Compound & Case & Theory & Remark & Result \\
\hline
monoclinic hafnium oxide & tin substituting for hafnium neighboring nitrogen substituting for oxygen & r²SCAN & some electrons of N_O–Sn_Hf(-3) may be the host's own & metastable (2−/3−) thermodynamic transition level above the valence band edge 4.11 eV \\
monoclinic gallium oxide & oxygen interstitial neighboring tin substituting for gallium & r²SCAN & Sn_Ga–O_i(+1) is lower with its parts further apart & metastable (+/0) thermodynamic transition level above the valence band edge 1.68 eV \\